crystal; symmetry; case; functional; remark; result
Bi1 La2 O2 (100); I4/mmm; slab thickness = 4.1 Å; SevenNet-l3i5 (machine-learned potential); -; surface energy 0.59 J/m²
SnSi2Ge3; Imm2; (010) surface, 18.2 Å film, hydrogen-capped; PBE; -; electron affinity 3.66 eV
Ta4 V1 (010); Fmmm; slab thickness = 4.6 Å; PBE; doubtful: it includes the strain energy of another functional's geometry; surface energy 2.52 J/m²
δ-WN; P-6m2; Ta substituting for W, 1 in 18; LAK; doubtful: it includes the strain energy of another functional's geometry; substitution energy -2.32 eV
cesium hexachlorogermanate; -; film with its surfaces parallel to the (111) planes, t ≈ 11 Å, outermost Cs atoms replaced with Cu; LDA; -; "mean distance to the nearest neighbour 2.312 Å; height between the outermost atoms 8.398 Å; distance from a replaced site to the nearest atom of the rest of the film 2.175 Å"
potassium lutetium tetrafluoride (11-20); R-3m; slab thickness = 5.8 Å; PBEsol; -; surface energy 0.34 J/m²
Pt1 S4 Sn1; P2/m; -; PBE+D3(BJ); -; volume 20.0 Å³ per atom
ScAl3N4; Pm-3m; -; SevenNet-0 (machine-learned potential); -; "shear modulus (Hill average) 167.2 GPa; Young's modulus (Hill average) 423.2 GPa; energy of mixing from ScN and AlN in the Fm-3m structure 156.0 meV/atom; Poisson's ratio (Hill average) 0.265; longitudinal speed of sound in a polycrystal 11.35 km/s; transverse speed of sound in a polycrystal 6.416 km/s"
hexagonal barium chloride (10-10); -; slab thickness = 6.9 Å; r2SCAN; -; calculated smallest direct gap 5.859 eV
C1 Ge2 Si2 Sn1 (100); Imm2; slab thickness = 7.7 Å; PET-MAD-S 1.6 (machine-learned potential); -; surface energy 1.25 J/m²
Ga3 Pt1 Y1 (100); I-4m2; slab thickness = 4.1 Å; PBEsol; -; "mean distance to the nearest neighbour 2.640 Å; distance between the film's outermost nuclei 3.073 Å; shortest distance between two atoms 2.499 Å"
Cd2 Hg2 Mg3 Se8 Zn1; Cm; -; LDA; -; mean electron mass 0.08 electron masses
Ge1 Mg4 Si1 (11-20); R-3m; slab thickness = 9.0 Å; PBEsol; -; ionization potential 3.87 eV
C1 N1 Ta1 Ti1; R3m; -; PBE; -; "density of states within about 0.2 eV of the Fermi level 0.326 states/eV per atom; mean Fermi velocity 6.870 10⁵ m/s"
Ca1 Ni1 P2 Zn1 (100); I-4m2; slab thickness = 3.9 Å; PBEsol; -; surface energy 0.90 J/m²
Hf1 Si4 Ti1 (110); F222; slab thickness = 8.5 Å; r2SCAN; -; work function 4.10 eV